Calculated properties

α-cristobalite SiO2(101) with a trimethylsiloxy grafting density of 2.4 nm⁻² and 2.4 OH groups per nm², band of the umbrella of CH3 bonded to Si (12 modes per cell), supercell cross-section 1.6 nm² by PBEsol (remark: not checked against measurements; one of several forms of this termination; rough, from few k-points) => infrared intensity (per cell, summed over both in-plane directions) 520 km/mol
Si(001)-2×1 with all other surface sites capped by H, band of the antisymmetric deformation of GeH3 bonded to Ge (4 modes per cell) at the reacting site after the step Ge2H6(g) → GeH3* + GeH3* (at neighbouring atoms of two dimers in one row (bare Ge and bare Ge)), supercell cross-section 2.4 nm² by PBEsol (remark: not checked against measurements; the product may have lower forms) => infrared intensity (per cell, field normal to the surface) 3.9 km/mol